| compound | space group | functional | result |
|---|---|---|---|
| Fe3Co2Ni3 | Immm | r2SCAN + SOC | magneto-crystalline anisotropy energy density K_MCA 0.013 MJ/m³; anisotropy energy E_ani 0.0009 meV per magnetic atom |
| V5Mo4Pd | P4/mmm | r2SCAN + SOC | magneto-crystalline anisotropy energy density K_MCA 0.078 MJ/m³; anisotropy energy E_ani 0.035 meV per magnetic atom |
| CrFe4Rh5 | P4/mmm | r2SCAN + SOC | magneto-crystalline anisotropy energy density K_MCA 0.097 MJ/m³; anisotropy energy E_ani 0.016 meV per magnetic atom; magnetocrystalline anisotropy field μ₀H_A 0.13 T; magnetic hardness parameter 0.19; theoretical (BH)_max 180 kJ/m³ |
| CoPd9Zn2 | P4/mmm | r2SCAN + SOC | magneto-crystalline anisotropy energy density K_MCA 0.38 MJ/m³; anisotropy energy E_ani 0.41 meV per magnetic atom |
| Ni15PtZn4 | P4/mmm | r2SCAN + SOC | magneto-crystalline anisotropy energy density K_MCA 0.21 MJ/m³; anisotropy energy E_ani 0.020 meV per magnetic atom |
| MoNi2Rh2 | C2/m | r2SCAN + SOC | magneto-crystalline anisotropy energy density K_MCA 0.0032 MJ/m³; anisotropy energy E_ani 0.0004 meV per magnetic atom |
| VCoNi | Cmcm | r2SCAN + SOC | magneto-crystalline anisotropy energy density K_MCA 0.041 MJ/m³; anisotropy energy E_ani 0.0087 meV per magnetic atom |
| MoCr2Ga | Ama2 | r2SCAN + SOC | magneto-crystalline anisotropy energy density K_MCA 0.21 MJ/m³; anisotropy energy E_ani 0.036 meV per magnetic atom |
| Pd14PtIn | Amm2 | r2SCAN + SOC | magneto-crystalline anisotropy energy density K_MCA 0.047 MJ/m³; anisotropy energy E_ani 0.0048 meV per magnetic atom |
| Nb2CoPt | P4/mmm | r2SCAN + SOC | magneto-crystalline anisotropy energy density K_MCA -1.46 MJ/m³; anisotropy energy E_ani -0.56 meV per magnetic atom |
| CaMnCuAs2 | I-4m2 | r2SCAN + SOC | magneto-crystalline anisotropy energy density K_MCA -0.0016 MJ/m³; anisotropy energy E_ani -0.0010 meV per magnetic atom |
| Hf6MnSi2 | P-62m | r2SCAN + SOC | magneto-crystalline anisotropy energy density K_MCA -1.06 MJ/m³; anisotropy energy E_ani -1.1 meV per magnetic atom |
| La2Fe2In | Immm | r2SCAN + SOC | magneto-crystalline anisotropy energy density K_MCA 0.057 MJ/m³; anisotropy energy E_ani 0.021 meV per magnetic atom |
| Ti2VNi | P4/mmm | r2SCAN + SOC | magneto-crystalline anisotropy energy density K_MCA 0.043 MJ/m³; anisotropy energy E_ani 0.016 meV per magnetic atom |
| V12Cr | R-3m | r2SCAN + SOC | magneto-crystalline anisotropy energy density K_MCA 0.0025 MJ/m³; anisotropy energy E_ani 0.0007 meV per magnetic atom |
| Fe2RuSi | P4mm | r2SCAN + SOC | magneto-crystalline anisotropy energy density K_MCA 1.36 MJ/m³; anisotropy energy E_ani 0.20 meV per magnetic atom |
| CoNi2InN | P4/mmm | r2SCAN + SOC | magneto-crystalline anisotropy energy density K_MCA -0.19 MJ/m³; anisotropy energy E_ani -0.069 meV per magnetic atom |
| Fe14IrGa | Cmmm | r2SCAN + SOC | magneto-crystalline anisotropy energy density K_MCA 0.51 MJ/m³; anisotropy energy E_ani 0.044 meV per magnetic atom; magnetocrystalline anisotropy field μ₀H_A 0.56 T; magnetic hardness parameter 0.35; theoretical (BH)_max 777 kJ/m³ |
| Co2ZnSi | Fm-3m | r2SCAN + SOC | magneto-crystalline anisotropy energy density K_MCA -0.17 MJ/m³; anisotropy energy E_ani -0.022 meV per magnetic atom |
| CuMnIn2Te4 | I-42m | r2SCAN + SOC | magneto-crystalline anisotropy energy density K_MCA -0.11 MJ/m³; anisotropy energy E_ani -0.18 meV per magnetic atom |
| CoNi14Zn | Amm2 | r2SCAN + SOC | magneto-crystalline anisotropy energy density K_MCA 0.011 MJ/m³; anisotropy energy E_ani 0.0008 meV per magnetic atom |
| Ti4Fe2Si5 | Ibam | r2SCAN + SOC | magneto-crystalline anisotropy energy density K_MCA 0.028 MJ/m³; anisotropy energy E_ani 0.013 meV per magnetic atom |
| Fe8Co2Ga | C2/m | r2SCAN + SOC | magneto-crystalline anisotropy energy density K_MCA 0.068 MJ/m³; anisotropy energy E_ani 0.0055 meV per magnetic atom |
| FeCo2InC | P4/mmm | r2SCAN + SOC | magneto-crystalline anisotropy energy density K_MCA -0.99 MJ/m³; anisotropy energy E_ani -0.12 meV per magnetic atom |
| Mn5C2 | C2/c | r2SCAN + SOC | magneto-crystalline anisotropy energy density K_MCA 0.094 MJ/m³; anisotropy energy E_ani 0.0085 meV per magnetic atom; magnetocrystalline anisotropy field μ₀H_A 1.2 T; magnetic hardness parameter 1.69; theoretical (BH)_max 8 kJ/m³ |
| Fe5Co2 | R-3m | r2SCAN + SOC | magneto-crystalline anisotropy energy density K_MCA 0.096 MJ/m³; anisotropy energy E_ani 0.0069 meV per magnetic atom; magnetocrystalline anisotropy field μ₀H_A 0.096 T; magnetic hardness parameter 0.14; theoretical (BH)_max 184 kJ/m³ |
| CoNi4Zn | P4/mmm | r2SCAN + SOC | magneto-crystalline anisotropy energy density K_MCA -0.21 MJ/m³; anisotropy energy E_ani -0.028 meV per magnetic atom |
| MnSO4 (manganese sulfate) | F-43m | r2SCAN + SOC | magneto-crystalline anisotropy energy density K_MCA -0.038 MJ/m³ |
| Mn2CoB2 | P4/mbm | r2SCAN + SOC | magneto-crystalline anisotropy energy density K_MCA -0.059 MJ/m³; anisotropy energy E_ani -0.0056 meV per magnetic atom |
| TiNi6Al | P4/mmm | r2SCAN + SOC | magneto-crystalline anisotropy energy density K_MCA -0.0067 MJ/m³; anisotropy energy E_ani -0.0007 meV per magnetic atom |
| Fe2RhIr9 | P4/mmm | r2SCAN + SOC | magneto-crystalline anisotropy energy density K_MCA 4.99 MJ/m³; anisotropy energy E_ani 2.6 meV per magnetic atom |
| TaFe5 | Cmmm | r2SCAN + SOC | magneto-crystalline anisotropy energy density K_MCA 1.12 MJ/m³; anisotropy energy E_ani 0.10 meV per magnetic atom; magnetocrystalline anisotropy field μ₀H_A 1.7 T; magnetic hardness parameter 0.71; theoretical (BH)_max 552 kJ/m³ |